IrPtGe6S2 (space group P-1, #2) by r2SCAN meta-GGA => spectral reflectance R(λ) at 450 nm 48 %, spectral reflectance R(λ) at 550 nm 48 %, spectral reflectance R(λ) at 633 nm 47 %, spectral reflectance R(λ) at 650 nm 46 %
Au4InSnBi2 (space group Imma, #74) by r2SCAN meta-GGA => spectral reflectance R(λ) at 450 nm 84 %, spectral reflectance R(λ) at 550 nm 82 %, spectral reflectance R(λ) at 633 nm 81 %, spectral reflectance R(λ) at 650 nm 81 %
Cu3Au4Ga2 (space group C2/m, #12) by r2SCAN meta-GGA => spectral reflectance R(λ) at 450 nm 54 %, spectral reflectance R(λ) at 550 nm 63 %, spectral reflectance R(λ) at 633 nm 73 %, spectral reflectance R(λ) at 650 nm 74 %
SrAu4Al4 (space group I4/m) by r2SCAN meta-GGA => spectral reflectance R(λ) at 450 nm 58 %, spectral reflectance R(λ) at 550 nm 59 %, spectral reflectance R(λ) at 633 nm 59 %, spectral reflectance R(λ) at 650 nm 58 %
Nb5Bi4 (space group I4/m, #87) by r2SCAN meta-GGA => spectral reflectance R(λ) at 450 nm 47 %, spectral reflectance R(λ) at 550 nm 49 %, spectral reflectance R(λ) at 633 nm 52 %, spectral reflectance R(λ) at 650 nm 53 %
Y6Pd5Zn (space group Cmmm) by r2SCAN meta-GGA => spectral reflectance R(λ) at 450 nm 31 %, spectral reflectance R(λ) at 550 nm 45 %, spectral reflectance R(λ) at 633 nm 54 %, spectral reflectance R(λ) at 650 nm 55 %
HfTaSi (space group I4/mmm) by r2SCAN meta-GGA => spectral reflectance R(λ) at 450 nm 50 %, spectral reflectance R(λ) at 550 nm 52 %, spectral reflectance R(λ) at 633 nm 53 %, spectral reflectance R(λ) at 650 nm 54 %
Ca2Pt6Ge3 (space group P-62m, #189) by r2SCAN meta-GGA => spectral reflectance R(λ) at 450 nm 50 %, spectral reflectance R(λ) at 550 nm 48 %, spectral reflectance R(λ) at 633 nm 50 %, spectral reflectance R(λ) at 650 nm 52 %